Simulation summary

crystal	symmetry	system	theory	remark	result
HfO₄V	P2₁/c	-	DFT (PBEsol)	-	net moment 0.17 μB per atom
In₂NSc₆	Fm3̄m	(111) facet, thickness t = 10.3 Å	r²SCAN+SOC	-	work function 3.90 eV
Br₄Cs₂ITl₃	Cm	-	DFT (r2SCAN)	-	mean electron mass 0.88 electron masses
AgY₃Zn₂	P3̄m1	-	SCAN	doubtful: it includes the strain energy of another functional's geometry	energy of mixing from YAg and YZn in the Pm-3m structure 0.658 meV/atom
CrCsTe₂	R3̄m	-	DFT (PBEsol)	-	elastic constant C33 65.21 GPa; elastic constant C44 22.90 GPa; largest spin moment on one atom 3.165 μB; Poisson's ratio (Hill average) 0.257; longitudinal speed of sound in a polycrystal 3.314 km/s; transverse speed of sound in a polycrystal 1.895 km/s
alpha-zirconium monosilicide	Pnma	(110) facet, thickness t = 8.3 Å	DFT-LDA	-	density of states within about 0.2 eV of the Fermi level 0.504 states/eV per atom
Zr2GaN	R3m	(11-20) surface, 8.1 Å film	HISS	doubtful: it includes the strain energy of another functional's geometry	surface energy 1.97 J/m²
Ag₂Al₂Ba	I4/mmm	-	MACE-MPA-0 (machine-learned potential)	-	energy of formation -0.22 eV per atom
Al₂MnPd	P4/mmm	(110) facet, thickness t = 8.0 Å	TM	-	computed band gap 0.00 eV
Ba2Zn3In4Sn	P-4m2	Sr substituting for Ba, 25% Sr	DFT (r2SCAN)	doubtful: the k-mesh, or the interpolation on it, may be too coarse	density of states within about 0.4 eV of the Fermi level 0.330 states/eV per atom
GaKSe₂	C2/c	-	PET-OMat-S (machine-learned potential)	-	energy of formation -0.94 eV per atom
HgS₃TeZn₃	P3m1	-	PET-OMat-S (machine-learned potential)	-	lowest optical phonon at the zone centre (negative if imaginary) 32.41 cm⁻¹
CaN₆Zr₅	C2/m	(010) facet, thickness t = 14.6 Å	hybrid DFT (HSE06)	doubtful: it includes the strain energy of another functional's geometry	surface energy 3.22 J/m²
CsPbInBr6	P312	-	DFT (r2SCAN)	-	energy of formation -1.40 eV per atom
C₅PtTi₇	Cm	widely separated impurity pair	HSE03	-	density of states within about 0.4 eV of the Fermi level 0.413 states/eV per atom
Ta2CrS6	P-31m	-	HSE06+D3(BJ)	-	density of states within about 0.4 eV of the Fermi level 0.228 states/eV per atom; spin polarisation near the Fermi level -67.03 %; largest spin moment on one atom 2.816 μB
Co₃Ni₂	R3̄m	-	MACE-MPA-0 (machine-learned potential)	without LO-TO splitting	top optical phonon 252 cm⁻¹
CuMgZr₄	P4/mmm	(110) facet, thickness t = 8.8 Å	HISS	-	work function 3.53 eV
BrIS₂Sc₂	Pmm2	free-standing 2D crystal, 2-layer	TASK	-	computed band gap 2.55 eV
K2BaMnV2O8	P-3m1	neutral Ba-on-K antisite, 28-atom cell	r²SCAN+rVV10	-	net spin moment of the cell 11 μB; largest spin moment on one atom 4.262 μB
InN₃ScY	P4/nmm	(001) facet, thickness t = 13.9 Å	DFT (PBEsol)	-	surface energy 0.94 J/m²
AsOPTi₆	Cm	-	DFT (PBEsol)	-	density of states within about 0.4 eV of the Fermi level 0.683 states/eV per atom; shear modulus (Hill average) 89.65 GPa; Young's modulus (Hill average) 228.2 GPa; highest zone-centre vibration of the computed cell 494.3 cm⁻¹; energy of mixing from Ti6As2O and Ti6P2O in the C2/m structure 1.233 meV/atom; Poisson's ratio (Hill average) 0.273
D0c AlPt₃	-	Au replacing Pt (AuPt) (site 1 of 2), 1 of 24 replaced	DFT (r2SCAN)	-	lattice constant a 5.484 Å; lattice constant c 7.886 Å; mean distance from the doped site to its 12 nearest neighbours 2.794 Å; change in volume per atom 0.497 %
Ge₃Zr₅	P6₃/mcm	Si replacing Ge (SiGe), 1 of 12 replaced	r²SCAN+D3(BJ)-ATM+SOC	doubtful: it includes the strain energy of another functional's geometry	substitution energy 0.01 eV